DFT results

Task: estimate the LAK on r2SCAN geometries result for a Ga atom (neighbours O at 1.84, 1.85 and 1.87 Å; nearest metal Zn at 2.67 Å; 2.77 Å from the defect) with the most spin in its sphere at an O vacancy holding one H (charge 0; as H on metal; the missing O was bonded to 1 Ga and 2 Zn; nearest metals Zn at 1.8 Å, Zn at 2.1 Å, Zn at 2.7 Å, Zn at 2.8 Å and Ga at 2.8 Å) in non-crystalline Ga-Zn oxide of metal composition Ga:Zn = 1:5 (remark: not checked against measurements; a learned potential made the glass; the structure isn't a minimum in HSE06; the isotropic part lacks core polarization; this form is never the stable one in HSE06).
Answer: Ga-69 isotropic HFCC 1056 MHz, ⁶⁹Ga hyperfine tensor eigenvalue closest to zero 999 MHz, intermediate-magnitude principal value of the ⁶⁹Ga hyperfine tensor 1006 MHz and largest-magnitude principal value of the ⁶⁹Ga hyperfine tensor 1163 MHz

Q: What does r2SCAN give for a Ga atom (neighbours O at 1.83, 1.90, 2.06 and 2.10 Å; nearest metal Ga at 2.76 Å; 1.48 Å from the defect) with the most spin in its sphere at an O vacancy (charge +1; the missing O was bonded to 3 Ga; nearest metals Ga at 1.5 Å, Ga at 1.9 Å, Ga at 2.2 Å, Ga at 3.2 Å and Ga at 3.6 Å) in amorphous Ga-Zn oxide (Ga:Zn = 5:1) (remark: not checked against measurements; a learned potential made the glass; this method's Ga and In couplings were 30 to 70% too small in two measured radicals; the isotropic part lacks core polarization; this form is never the stable one in HSE06)?
A: The Ga-69 isotropic HFCC is 1490 MHz, the ⁶⁹Ga hyperfine tensor eigenvalue closest to zero is 1442 MHz, the intermediate-magnitude principal value of the ⁶⁹Ga hyperfine tensor is 1445 MHz and the largest-magnitude principal value of the ⁶⁹Ga hyperfine tensor is 1584 MHz.

Task: estimate the HSE06 on r2SCAN geometries result for a Ga atom (neighbours O at 1.85, 1.86, 1.88 and 1.90 Å; nearest metal Zn at 2.83 Å; 4.6 Å from the defect) at an O vacancy (charge +1; the missing O was bonded to 1 In and 2 Ga; nearest metals In at 2.1 Å, Ga at 2.1 Å, Ga at 2.8 Å, Ga at 3.2 Å and Ga at 3.3 Å) in amorphous In-Ga-Zn-O (In:Ga:Zn = 1:3:2) (remark: not checked against measurements; a learned potential made the glass; it may ionize in a larger cell; this method's Ga and In couplings were 30 to 70% too small in two measured radicals; the isotropic part lacks core polarization; this form is never the stable one in HSE06).
Answer: Ga-69 isotropic HFCC 158 MHz, ⁶⁹Ga hyperfine tensor eigenvalue closest to zero 152 MHz, intermediate-magnitude principal value of the ⁶⁹Ga hyperfine tensor 153 MHz and largest-magnitude principal value of the ⁶⁹Ga hyperfine tensor 168 MHz

Task: estimate the LAK on r2SCAN geometries result for a Ga atom (neighbours O at 1.82, 1.85, 1.88 and 1.88 Å; nearest metal Ga at 2.87 Å; 4.81 Å from the defect) at interstitial H (charge 0; as a hydroxyl; nearest metals Ga at 2.1 Å, Ga at 2.4 Å, Ga at 2.6 Å, Ga at 2.9 Å and Ga at 3.4 Å) in a-Ga₂O₃ (remark: not checked against measurements; a learned potential made the glass; the isotropic part lacks core polarization; this form is never the stable one in HSE06).
Answer: Ga-69 isotropic HFCC 41.9 MHz, ⁶⁹Ga hyperfine tensor eigenvalue closest to zero 38.6 MHz, intermediate-magnitude principal value of the ⁶⁹Ga hyperfine tensor 38.8 MHz and largest-magnitude principal value of the ⁶⁹Ga hyperfine tensor 48.4 MHz

Task: estimate the HSE06 on r2SCAN geometries result for a Ga atom (neighbours O at 1.82, 1.83 and 1.84 Å; nearest metal Zn at 2.82 Å; 1.81 Å from the defect) with the most spin in its sphere at an O vacancy holding one H (charge 0; as H on metal; the missing O was bonded to 1 Ga and 3 Zn; nearest metals Zn at 1.8 Å, Ga at 1.8 Å, Zn at 2.9 Å, Zn at 3.4 Å and Zn at 3.4 Å) in amorphous In-Ga-Zn-O (In:Ga:Zn = 1:1:2) (remark: not checked against measurements; a learned potential made the glass; this method's Ga and In couplings were 30 to 70% too small in two measured radicals; the isotropic part lacks core polarization; this form is never the stable one in HSE06).
Answer: Ga-69 isotropic HFCC 981 MHz, ⁶⁹Ga hyperfine tensor eigenvalue closest to zero 919 MHz, intermediate-magnitude principal value of the ⁶⁹Ga hyperfine tensor 922 MHz and largest-magnitude principal value of the ⁶⁹Ga hyperfine tensor 1103 MHz

Q: What does LAK on r2SCAN geometries give for a Ga atom (neighbours O at 1.85, 1.87 and 1.89 Å; nearest metal Zn at 2.84 Å; 1.78 Å from the defect) with the most spin in its sphere at an O vacancy (charge +1; the missing O was bonded to 2 Ga and 1 Zn; nearest metals Zn at 1.8 Å, Ga at 1.8 Å, Ga at 2.8 Å, Ga at 3.7 Å and In at 3.9 Å) in a-InGaZnO₄ at a low density of 5.24 g/cm³ (remark: not checked against measurements; a learned potential made the glass; the isotropic part lacks core polarization; this form is never the stable one in HSE06)?
A: The Ga-69 isotropic HFCC is 2156 MHz, the ⁶⁹Ga hyperfine tensor eigenvalue closest to zero is 2082 MHz, the intermediate-magnitude principal value of the ⁶⁹Ga hyperfine tensor is 2082 MHz and the largest-magnitude principal value of the ⁶⁹Ga hyperfine tensor is 2304 MHz.

Q: What does r2SCAN give for a Ga atom (neighbours O at 1.82, 1.87, 1.88 and 1.90 Å; nearest metal Zn at 2.99 Å; 2.31 Å from the defect) at an O vacancy (charge +1; the missing O was bonded to 2 In and 2 Ga; nearest metals In at 2.1 Å, Ga at 2.3 Å, In at 2.3 Å, Ga at 2.4 Å and In at 3.0 Å) in amorphous In-Ga-Zn-O (In:Ga:Zn = 3:2:1) (remark: not checked against measurements; a learned potential made the glass; it may ionize in a larger cell; this method's Ga and In couplings were 30 to 70% too small in two measured radicals; the isotropic part lacks core polarization; this form is never the stable one in HSE06)?
A: The Ga-69 isotropic HFCC is 107 MHz, the ⁶⁹Ga hyperfine tensor eigenvalue closest to zero is 104 MHz, the intermediate-magnitude principal value of the ⁶⁹Ga hyperfine tensor is 105 MHz and the largest-magnitude principal value of the ⁶⁹Ga hyperfine tensor is 114 MHz.

Task: estimate the r2SCAN result for a Ga atom (neighbours O at 1.83, 1.88, 1.97, 2.01 and 2.04 Å; H at 2.05 Å; nearest metal Ga at 2.98 Å; 2.03 Å from the defect) at an O vacancy holding one H (charge 0; as H on metal; the missing O was bonded to 3 Ga; nearest metals Ga at 1.8 Å, Ga at 2.0 Å, Ga at 2.7 Å, Ga at 3.1 Å and Ga at 3.4 Å) in non-crystalline In-Ga oxide of metal composition In:Ga = 1:5 (remark: not checked against measurements; a learned potential made the glass; this method's Ga and In couplings were 30 to 70% too small in two measured radicals; the isotropic part lacks core polarization; this form is never the stable one in HSE06).
Answer: Ga-69 isotropic HFCC 95.0 MHz, ⁶⁹Ga hyperfine tensor eigenvalue closest to zero 90.0 MHz, intermediate-magnitude principal value of the ⁶⁹Ga hyperfine tensor 91.0 MHz and largest-magnitude principal value of the ⁶⁹Ga hyperfine tensor 103 MHz

Task: estimate the LAK on r2SCAN geometries result for a Ga atom (neighbours O at 1.83, 1.87, 1.89 and 1.96 Å; nearest metal Zn at 2.76 Å; 1.63 Å from the defect) at an O vacancy (charge +1; the missing O was bonded to 3 Ga; nearest metals Ga at 1.6 Å, Ga at 1.8 Å, Ga at 1.9 Å, Ga at 3.3 Å and Zn at 3.5 Å) in non-crystalline Ga-Zn oxide of metal composition Ga:Zn = 2:1 (remark: not checked against measurements; a learned potential made the glass; it may ionize in a larger cell; the isotropic part lacks core polarization; this form is never the stable one in HSE06).
Answer: Ga-69 isotropic HFCC 462 MHz, ⁶⁹Ga hyperfine tensor eigenvalue closest to zero 439 MHz, intermediate-magnitude principal value of the ⁶⁹Ga hyperfine tensor 442 MHz and largest-magnitude principal value of the ⁶⁹Ga hyperfine tensor 504 MHz

Task: estimate the HSE06 on r2SCAN geometries result for a Ga atom (neighbours O at 1.82, 1.86 and 1.99 Å; nearest metal Zn at 3.02 Å; 1.7 Å from the defect) with the most spin in its sphere at an O vacancy (charge +1; the missing O was bonded to 1 Ga and 2 Zn; nearest metals Ga at 1.7 Å, Zn at 2.0 Å, Zn at 2.3 Å, Ga at 3.2 Å and Ga at 3.5 Å) in amorphous Ga-Zn oxide (Ga:Zn = 1:2) (remark: not checked against measurements; a learned potential made the glass; this method's Ga and In couplings were 30 to 70% too small in two measured radicals; the isotropic part lacks core polarization; this form is never the stable one in HSE06).
Answer: Ga-69 isotropic HFCC 1862 MHz, ⁶⁹Ga hyperfine tensor eigenvalue closest to zero 1798 MHz, intermediate-magnitude principal value of the ⁶⁹Ga hyperfine tensor 1801 MHz and largest-magnitude principal value of the ⁶⁹Ga hyperfine tensor 1987 MHz

Q: What does r2SCAN give for a Ga atom (neighbours O at 1.81, 1.81, 1.87 and 1.99 Å; nearest metal Zn at 2.87 Å; 5.68 Å from the defect) at an O vacancy holding one H (charge 0; as H on metal; the missing O was bonded to 1 Ga and 3 Zn; nearest metals Ga at 1.8 Å, Zn at 1.9 Å, Zn at 2.2 Å, Zn at 2.7 Å and Zn at 3.3 Å) in amorphous In-Ga-Zn oxide (In:Ga:Zn = 1:3:6) (remark: not checked against measurements; a learned potential made the glass; this method's Ga and In couplings were 30 to 70% too small in two measured radicals; the isotropic part lacks core polarization; this form is never the stable one in HSE06)?
A: The Ga-69 isotropic HFCC is 81.0 MHz, the ⁶⁹Ga hyperfine tensor eigenvalue closest to zero is 58.0 MHz, the intermediate-magnitude principal value of the ⁶⁹Ga hyperfine tensor is 62.0 MHz and the largest-magnitude principal value of the ⁶⁹Ga hyperfine tensor is 123 MHz.

Q: What does HSE06 on r2SCAN geometries give for a Ga atom (neighbours O at 1.81, 1.85, 1.90 and 1.93 Å; nearest metal Zn at 3.09 Å; 4.44 Å from the defect) at an O vacancy (charge +1; the missing O was bonded to 2 Ga and 1 Zn; nearest metals Ga at 1.6 Å, Zn at 2.2 Å, Ga at 2.7 Å, Zn at 2.9 Å and Ga at 3.4 Å) in amorphous In-Ga-Zn-O (In:Ga:Zn = 2:1:2) (remark: not checked against measurements; a learned potential made the glass; this method's Ga and In couplings were 30 to 70% too small in two measured radicals; the isotropic part lacks core polarization; this form is never the stable one in HSE06)?
A: The Ga-69 isotropic HFCC is 81.0 MHz, the ⁶⁹Ga hyperfine tensor eigenvalue closest to zero is 77.4 MHz, the intermediate-magnitude principal value of the ⁶⁹Ga hyperfine tensor is 78.1 MHz and the largest-magnitude principal value of the ⁶⁹Ga hyperfine tensor is 87.5 MHz.

Q: What does LAK on r2SCAN geometries give for a Ga atom (neighbours O at 1.81, 1.84 and 1.89 Å; nearest metal In at 2.95 Å; 1.78 Å from the defect) with the most spin in its sphere at an O vacancy (charge +1; the missing O was bonded to 3 In and 1 Ga; nearest metals Ga at 1.8 Å, In at 2.3 Å, In at 2.4 Å, In at 3.2 Å and In at 3.7 Å) in non-crystalline In-Ga oxide of metal composition In:Ga = 3:1 (remark: not checked against measurements; a learned potential made the glass; it may ionize in a larger cell; the isotropic part lacks core polarization; this form is never the stable one in HSE06)?
A: The Ga-69 isotropic HFCC is 1569 MHz, the ⁶⁹Ga hyperfine tensor eigenvalue closest to zero is 1508 MHz, the intermediate-magnitude principal value of the ⁶⁹Ga hyperfine tensor is 1510 MHz and the largest-magnitude principal value of the ⁶⁹Ga hyperfine tensor is 1688 MHz.

Task: estimate the r2SCAN result for a Ga atom (neighbours O at 1.81, 1.83, 1.85 and 1.92 Å; nearest metal Zn at 2.78 Å; 3.01 Å from the defect) at interstitial H (charge 0; as H on metal; nearest metals Zn at 1.7 Å, Zn at 2.0 Å, Ga at 3.0 Å, Ga at 3.1 Å and Ga at 3.1 Å) in amorphous Ga-Zn oxide (Ga:Zn = 1:1) (remark: a learned potential made the glass; this method's Ga and In couplings were 30 to 70% too small in two measured radicals; the isotropic part lacks core polarization; this form is never the stable one in HSE06).
Answer: Ga-69 isotropic HFCC -26.5 MHz, ⁶⁹Ga hyperfine tensor eigenvalue closest to zero -24.5 MHz, intermediate-magnitude principal value of the ⁶⁹Ga hyperfine tensor -26.6 MHz and largest-magnitude principal value of the ⁶⁹Ga hyperfine tensor -28.3 MHz

Q: What does HSE06 on r2SCAN geometries give for a Ga atom (neighbours O at 1.86, 1.91, 1.95, 1.97 and 2.02 Å; H at 1.90 Å; nearest metal Zn at 2.86 Å; 1.9 Å from the defect) at interstitial H (charge 0; as H on metal; nearest metals Ga at 1.9 Å, Zn at 2.6 Å, Ga at 2.7 Å, Ga at 2.8 Å and In at 2.9 Å) in amorphous In-Ga-Zn-O (In:Ga:Zn = 2:1:1) (remark: a learned potential made the glass; this method's Ga and In couplings were 30 to 70% too small in two measured radicals; the isotropic part lacks core polarization; this form is never the stable one in HSE06)?
A: The Ga-69 isotropic HFCC is -216 MHz, the ⁶⁹Ga hyperfine tensor eigenvalue closest to zero is -188 MHz, the intermediate-magnitude principal value of the ⁶⁹Ga hyperfine tensor is -228 MHz and the largest-magnitude principal value of the ⁶⁹Ga hyperfine tensor is -230 MHz.

Q: What does r2SCAN give for a Ga atom (neighbours O at 1.83, 1.84, 1.89 and 1.92 Å; nearest metal Ga at 2.73 Å; 2.02 Å from the defect) at an O vacancy (charge +1; the missing O was bonded to 1 In and 2 Ga; nearest metals In at 1.7 Å, Ga at 2.0 Å, Ga at 2.0 Å, Ga at 3.6 Å and Ga at 3.8 Å) in amorphous In-Ga-Zn-O (In:Ga:Zn = 1:2:1) (remark: not checked against measurements; a learned potential made the glass; this method's Ga and In couplings were 30 to 70% too small in two measured radicals; the isotropic part lacks core polarization; this form is never the stable one in HSE06)?
A: The Ga-69 isotropic HFCC is 60.4 MHz, the ⁶⁹Ga hyperfine tensor eigenvalue closest to zero is 51.9 MHz, the intermediate-magnitude principal value of the ⁶⁹Ga hyperfine tensor is 54.5 MHz and the largest-magnitude principal value of the ⁶⁹Ga hyperfine tensor is 75.0 MHz.